- Cu4 Fe1 Ge2 S7 (space group C2, No. 5): r²SCAN linear pressure coefficient of Eg -1.6 meV/GPa, computed change in band gap per unit volumetric strain 0.14 eV, computed change in the smallest direct energy gap per unit volumetric strain 0.20 eV, logarithmic volume derivative of the magnetic moment 0.14, bulk modulus (K) 82.6 GPa
- O8 P2 Sn1 W1 (space group C2/m, No. 12): r2SCAN+U mass density 5.10 g cm⁻³
- Ca2MgZn3Ga4 (space group P-4m2): r²SCAN electric field gradient Vzz at Ca 1.29 ×10²¹ V/m², electric field gradient asymmetry η at the calcium nucleus 0.45, abs(CQ) for Ca 1.28 MHz, max. NQR freq. (Ca) 0.268 MHz, electric field gradient Vzz at Mg -0.64 ×10²¹ V/m², electric field gradient asymmetry η at the magnesium nucleus 0.00
- Hf6FeCo (space group Amm2): r²SCAN ΔEf -0.09 eV/atom
- As1 S3 Y4 (space group I4/mmm, No. 139): r²SCAN DOS at EF 0.41 per eV per atom
- In1 Mn1 Ni4 (space group F-43m, No. 216): r2SCAN + SOC spin-only magnetisation 0.90 T
- Ge1 Sb1 Se1 (space group Pnna, No. 52): r2SCAN+rVV10 mdh* 3.9 m_e, effective density of states in the valence band at room temperature 1.9e+20 cm⁻³, E(VB) − E(VB−1) 0.00 eV
- Au1 La1 Zn2 (space group Amm2, No. 38): r²SCAN spectral reflectance R(λ) at 450 nm 59 %, spectral reflectance R(λ) at 550 nm 60 %, spectral reflectance R(λ) at 633 nm 62 %, spectral reflectance R(λ) at 650 nm 62 %
- jadarite NaLiHSiB3O8: r2SCAN shifted to the HSE06 gap photon energy hν at the 1 per micron onset of direct absorption 7.94 eV, computed blueshift of the absorption onset from the bandgap 0.72 eV, photon energy hν at the 10 per micron onset of direct absorption 8.98 eV, optical absorption coefficient for vertical transitions at a wavelength of 589 nm 0.00 per μm, photovoltaic efficiency limit of a 0.5 μm film from direct optical transitions 0.0 %
- Mg8Pt2Ge (space group Immm): r²SCAN ratio of absorption cross-section to particle volume for a small sphere suspended in water at wavelengths of 400 to 700 nm 16 μm²/μm³, ratio of absorption cross-section to particle volume for a small sphere suspended in water at wavelengths of 700 to 1350 nm 5.2 μm²/μm³
- alpha-Ni2P2O7: r2SCAN+U density-of-states mass of conduction electrons 12 m_e, 300 K effective density of conduction-band states NC 1e+21 cm⁻³, energy difference from the first conduction band to the next with the same spin 0.00 eV, energy separation to the opposite-spin conduction band minimum 0.05 eV, hole effective mass mp* 7.9 m_e, mdh* 5.5 m_e
- As4 Si2 Sr3 (space group C2/c, No. 15): r2SCAN+rVV10 bulk modulus B0 48 GPa
- Fe1 Nb1 O6 Sr2 (space group P4/mmm, No. 123): r2SCAN+U average Bader volume of Sr 16.2 Å³, average Bader volume of Fe 7.4 Å³, average Bader volume of Nb 8.5 Å³, average Bader volume of O 13.0 Å³
- Na3 Pu2 S6 Zr1 (space group C2/m, No. 12): r²SCAN computed SOC-corrected band gap 0.00 eV
- Ba2HfO4 (space group I4/mmm): r²SCAN density-of-states mass of conduction electrons 0.56 m_e, 300 K effective density of conduction-band states NC 1.1e+19 cm⁻³, splitting between the lowest and second-lowest conduction bands 0.16 eV, hole effective mass mp* 1.8 m_e, mdh* 5.0 m_e, effective density of states in the valence band at room temperature 2.8e+20 cm⁻³
- ZrNi2P2 (space group P-3m1): r²SCAN single-crystal elastic constant C11 272 GPa, single-crystal elastic constant C12 106 GPa, single-crystal elastic constant C13 123 GPa, single-crystal elastic constant C33 279 GPa, single-crystal elastic constant C44 81.3 GPa, single-crystal elastic constant C14 17.7 GPa
- Br4 Cd1 Cs2 (space group P2_1/c, No. 14): r2SCAN+rVV10 average net Bader charge per Cs atom 0.86 e, average net Bader charge per Cd atom 0.98 e, average net Bader charge per Br atom -0.67 e
- Cu1 Nb2 S2 Se4 (space group C2/m, No. 12): r2SCAN+rVV10 electric field gradient Vzz at Cu 0.51 ×10²¹ V/m², electric field gradient asymmetry η at the copper nucleus 0.11, abs(CQ) for Cu 2.72 MHz, max. NQR freq. (Cu) 1.36 MHz, electric field gradient Vzz at Nb 5.16 ×10²¹ V/m², electric field gradient asymmetry η at the niobium nucleus 0.53
- SrMnGe2O6 (space group C2/c): r2SCAN+U linear pressure coefficient of Eg -11.5 meV/GPa, computed change in band gap per unit volumetric strain 1.16 eV, computed change in the smallest direct energy gap per unit volumetric strain 1.16 eV, logarithmic volume derivative of the magnetic moment 0.03, bulk modulus (K) 101 GPa
- Mg1 Ru1 Sn1 (space group I4mm, No. 107): r²SCAN ΔEf -0.20 eV/atom
- K1 Mn1 Se3 Ti1 (space group P-1, No. 2): r2SCAN shifted to the HSE06 gap computed blueshift of the absorption onset from the bandgap 0.15 eV, photon energy hν at the 10 per micron onset of direct absorption 2.33 eV, optical absorption coefficient for vertical transitions at a wavelength of 589 nm 7.9 per μm, photovoltaic efficiency limit of a 0.5 μm film from direct optical transitions 26.2 %
- Au1 C2 Ga1 Ta4 (space group P-6m2, No. 187): r²SCAN ΔEf -0.54 eV/atom
- Ag1 Hf2 Zn1 (space group P4mm, No. 99): r²SCAN electric field gradient Vzz at Ag -4.00 ×10²¹ V/m², electric field gradient asymmetry η at the silver nucleus 0.00, electric field gradient Vzz at Zn -1.56 ×10²¹ V/m², electric field gradient asymmetry η at the zinc nucleus 0.00, abs(CQ) for Zn 4.61 MHz, max. NQR freq. (Zn) 1.38 MHz
- Cu1 Sc3 (space group Immm, No. 71): r²SCAN interband imaginary permittivity ε″ at 3 eV 9.0, interband imaginary permittivity ε″ at 5 eV 5.2